Calculated properties

| Formula | Space group | Case | Theory | Remark | net spin magnetic moment per cell [μ_B] | Maximum site-projected spin moment [μ_B] |
|---|---|---|---|---|---|---|
| CsCaH3 (caesium calcium hydride) | R-3m, #166 | neutral missing calcium atom (VCa), (111) biaxial strain ε = -1% (indexed on the ordered crystal's axes), 45 atoms per cell | PBE | - | 2 | 0.097 |
| InAlO3 | R3c, #161 | zinc substituting for aluminum (ZnAl), 1/8 substitution | PBEsol | - | 1 | 0.094 |
| body-centered tetragonal zinc monoxide | - | copper substituting for zinc (CuZn), 12.5% Cu-doped | PBEsol | - | 1 | 0.558 |
| ordered CdS0.5Te0.5 | R3m, #160 | neutral missing cadmium atom (VCd) (next to 1 S and 3 Te), cell size N_atoms = 28 | PBEsol | doubtful | 0.500 | 0.055 |
| normal spinel magnesium orthostannate | - | neutral missing magnesium atom (VMg), cell size N_atoms = 28 | PBEsol | - | 2 | 0.298 |
| ordered AlSe0.5S0.5 | - | neutral missing aluminum atom (VAl) (next to 1 Al and 3 S) in a sheet, cell size N_atoms = 36 | PBEsol | - | 1 | 0.047 |
| CuAlCr4S8 | I-4m2, #119 | cadmium substituting for chromium (CdCr), 1/8 substitution | LDA | - | 20 | 3.209 |
| Lu2CaS4 | I4_1/amd, #141 | indium substituting for calcium (InCa), 1/4 substitution | BLYP+D3 | doubtful | 0.000 | 0.000 |